Computed values

Within OFR2, VNbWRu3 in P4mm (-0.8% biaxial strain in the (001) plane) is found to have a calculated band gap of 0.00 eV.